Task: estimate the DFT-HSE06 result for missing O atom near the interface of amorphous HfO₂ with amorphous Al₂O₃ (site with 3 Al and 1 Hf neighbors in amorphous Al₂O₃, 1.9 Å away from interface 2) (remark: one site in one model; a nearby site is lower; a lower state of another sort isn't counted; not converged with the cell's size; a lower structure may be missing; this method missed its lab check; includes rebonding).
Answer: mass-weighted atomic displacement on charge capture or emission, ΔQ (+2/0) 16.4 amu^½ Å